Calculated properties

compound, symmetry, theory, heat of formation [eV per atom]
Ca2MgN2, No. 60, r2SCAN, -0.93
WTcRuGa, No. 216, r2SCAN, -0.25
Ca2PtCd, No. 225, r2SCAN, -0.60
GaGeTe2, R3m, r²SCAN+rVV10, -0.21
Ca2TiTaN4, No. 166, r2SCAN, -1.53
LaRhP, P63/mmc, r2SCAN, -1.38
Ba2Au4H, P-6m2, r2SCAN, -0.66
Pa3Mo, No. 225, r2SCAN, 0.28
barium dititanate, No. 35, r2SCAN, -3.32
RbCaF3, Pnma, vdW-DF3-opt2, -3.63
Cu10ZnNiTe8, P-4, r2SCAN, -0.09
NaZn2ScO4, No. 164, HSE06, -2.24